HSE06 run on Rb2VCl3F (Immm, orthorhombic) (remark: not the ground state) finished: a = 4.228 angstrom, unit-cell parameter b = 5.100 angstrom, c lattice constant = 16.70 angstrom, D_calc = 3.203 g/cc, mean nearest-neighbour distance = 2.616 angstrom, min. internuclear distance = 2.114 angstrom